At the PBE level, ordered TlSe₀.₁₂₅S₀.₅Te₀.₃₇₅ in Cmm2, No. 35 (remark: doubtful: it includes the strain energy of another functional's geometry) shows a ΔEf of -0.17 eV atom⁻¹. At the PBE level, a two-dimensional (2D) nanosheet of ZrSeTe shows a ΔEf of -1.12 eV atom⁻¹. At the PBE level, PbZnSSe in P3m1, No. 156 shows a ΔEf of -0.51 eV atom⁻¹. At the MACE-MPA-0 (machine-learned potential) level, YSb5O12 in R-3m shows a ΔEf of -1.85 eV atom⁻¹. At the PET-OMat-S (machine-learned potential) level, Ta₂Si₆CGe₇ in P3m1, No. 156 shows a ΔEf of 0.43 eV atom⁻¹. At the MACE-MPA-0 (machine-learned potential) level, Mg₂Cd₂O₃S in P4/mmm, No. 123 shows a ΔEf of -1.49 eV atom⁻¹. At the PBE level, BaInSb in I4₁md, No. 109 (remark: doubtful: it includes the strain energy of another functional's geometry) shows a ΔEf of -0.61 eV atom⁻¹. At the LDA level, ordered Ga₀.₂Sc₀.₆Al₀.₂N in Cm, No. 8 (remark: doubtful: it includes the strain energy of another functional's geometry) shows a ΔEf of -1.70 eV atom⁻¹. According to LDA, Cd₃STe₂ in I4̄m2, No. 119 (remark: doubtful: it includes the strain energy of another functional's geometry) has a ΔEf of -0.40 eV atom⁻¹. At the PBE level, CoPt₂Fe in Pmmm, No. 47 shows a ΔEf of -0.16 eV atom⁻¹. At the vdW-DF-cx level, PtReS₄ in P2/m, No. 10 shows a ΔEf of -0.43 eV atom⁻¹. Experiment gives Zn2SiO4 (willemite, R-3) a formation enthalpy of -1636.5 kJ/mol (298 K). According to SCAN, Zn2SiO4 in I-42m (remark: doubtful: it includes the strain energy of another functional's geometry) has a ΔEf of -2.26 eV atom⁻¹. At the PBEsol level, Mg₂Co₃O₅ in Imm2, No. 44 shows a ΔEf of -1.46 eV atom⁻¹. According to PBE+D3(BJ), V₂Mo₂O₁₁ in R3̄m, No. 166 has a ΔEf of -2.00 eV atom⁻¹. At the LDA level, In2GaSb3 in Imm2 shows a ΔEf of -0.12 eV atom⁻¹. At the PET-OMat-S (machine-learned potential) level, Y₄AgHg₂In in R3̄m, No. 166 shows a ΔEf of -0.47 eV atom⁻¹. Experimentally, BaTiO3 (tetragonal, P4mm) has a formation enthalpy of -1641 kJ/mol. According to TPSS, cubic perovskite BaTiO₃ (remark: doubtful: it includes the strain energy of another functional's geometry) has a ΔEf of -3.16 eV atom⁻¹. At the PBEsol level, PbCdSeTe in R3m, No. 160 shows a ΔEf of -0.39 eV atom⁻¹. Experiment gives TiS (P63/mmc) a formation enthalpy of -65 kcal/mol (298 K). According to r²SCAN, TiS in P6₃mc, No. 186 (remark: doubtful: it includes the strain energy of another functional's geometry) has a ΔEf of -1.14 eV atom⁻¹. At the PET-OMAD-S (machine-learned potential) level, YLuGaN₃ in P3m1, No. 156 shows a ΔEf of -1.17 eV atom⁻¹. According to r²SCAN, Nb2MoWFe8 in P3m1 (remark: doubtful: it includes the strain energy of another functional's geometry) has a ΔEf of 0.16 eV atom⁻¹. At the MACE-MPA-0 (machine-learned potential) level, IrAl₂ in I4/mmm, No. 139 shows a ΔEf of -0.71 eV atom⁻¹. According to PET-OMat-S (machine-learned potential), ordered Cs₀.₅K₀.₅H in R3̄m, No. 166 has a ΔEf of -0.18 eV atom⁻¹. According to PET-MAD-S 1.6+D3(BJ) (machine-learned potential), ordered InSe₀.₅S₀.₅ in Pm, No. 6 (Pm order with 61% unlike pairs) has a ΔEf of -0.71 eV atom⁻¹.